crystal  space group  system  functional  remark  result
CaPb2Br5Cl  Cm  -  HSE06 hybrid DFT  doubtful: it includes the strain energy of another functional's geometry  energy relative to the composition-weighted average of CaPb₂Br₆ and CaPb₂Cl₆ in their C2/m forms -1.026 meV atom⁻¹
Ba₂ZrPbO₆  No. 225  -  TM  doubtful  orientationally averaged effective hole mass (harmonic average) 1.293 m₀
GaAl3Sb4  Cm  -  PET-OMAD-S (machine-learned potential)  -  mean atomic volume 29.0 Å3/atom
Al₄SeS₃Cl₄  No. 1  -  revTPSS  doubtful  electron band mass 0.51 m₀
V₂Ni  No. 69  -  optB86b-vdW  without LO-TO splitting  highest Γ-point phonon frequency 292 cm⁻¹
Ca₃CdF₄Cl₄  No. 6  -  r2SCAN+D3(BJ)  -  mean atomic volume 19.9 Å3/atom
Be2Hg2STe3  Pmm2  -1% biaxial strain in the (001) plane  HSE06 hybrid DFT  -  distance from mercury to the furthest atom in its first coordination sphere 2.788 Å; lattice strain perpendicular to the (001) planes 1.027 %
CdZn4Se2Te3  R3m  -  PET-MAD-S 1.6+D3(BJ) (machine-learned potential)  without LO-TO splitting  highest Γ-point phonon frequency 233 cm⁻¹